DFT results

formula & symmetry & system & functional & result \\
\hline
Cu₃Ag₅ & Pmm2, no. 25 & substitutional indium impurity at the silver site (next to 7 Ag and 6 Cu), 1 in 20 & SG4 & density of states within about 0.4 eV of the Fermi energy 0.293 states/eV per atom \\
(010)-oriented CdAg₂SiSSe₃ surface & Cm, no. 8 & 4.1 Å film & r2SCAN & VBM depth below vacuum 5.70 eV \\
Al₄Pt₃IrSr₂ & C222, no. 21 & substitutional zinc impurity at the platinum site (4-fold site), 1 in 9 & r2SCAN & length of lattice vector a 6.083 angstrom; unit-cell edge length b 6.189 angstrom; length of lattice vector c 10.37 angstrom; average distance from the dopant site to its 4 nearest neighbors 2.533 angstrom; volume change per atom 0.624 % \\
half-Heusler ZrIrAs & F-43m & - & PBEsol & V/N 18.8 Å3/atom \\